Ac3SbSe3 (Pnma) / r2SCAN+rVV10 / theoretical minimum direct band gap 0.91 eV